DFT results

With HSE, we obtain for monoclinic La4SeS3Cl4 (Pm, #6) a longitudinal speed of sound in a polycrystal of 4.482 km/s, a transverse speed of sound in a polycrystal of 2.416 km/s and an elastic Debye temperature of 277.7 K.